First-principles data

Si(110) surface with its remaining dangling bonds terminated by H, reaction AsH2C(CH3)3(g) → AsHC(CH3)3* + H* (dissociative adsorption) at two top atoms that surface each other across a trough (bare Si and bare Si), 1.25 nm² supercell by HSE06-D3(BJ)//r2SCAN+rVV10 (remark: r2SCAN+rVV10 missed its lab check on barriers; the saddle covers only part of the step) -> activation energy from the start of the reaction path 0.40 eV, ETS relative to separated reactants -0.80 eV, reverse reaction barrier 2.05 eV
hydroxylated α-quartz SiO2(0001) (9.7 geminal silanols/nm²), etch step (*O)Si(OH)3 + H2O(g) → *OH + Si(OH)4(g) (H2O breaking the last Si-O back bond; once the site has reacted with 1 H2O), cell area 1.44 nm² by HSE06-D3(BJ)//r2SCAN+rVV10 (remark: r2SCAN+rVV10 missed its lab check on barriers; a higher saddle may lie on the way) -> activation barrier relative to the adsorbed reactants 1.52 eV, TS energy relative to isolated reactants 0.87 eV, activation energy of the reverse reaction starting from the adsorbed products 1.17 eV
β-phase Si3N4(0001) covered by 6.0 OH and 6.0 NH per nm², reaction O-H* + HfCp(NMe2)3 → O-Hf(NMe2)3* + CpH (HfCp(NMe2)3 = (cyclopentadienyl)tris(dimethylamido)hafnium), surface cell area 1.50 nm² by rev-vdW-DF2//r2SCAN+rVV10 (remark: r2SCAN+rVV10 missed its lab check on barriers; an approximate top, which may be no true saddle; the slab has a lower form) -> activation energy from the adsorbed state 1.09 eV, ETS relative to the separated reactants 0.51 eV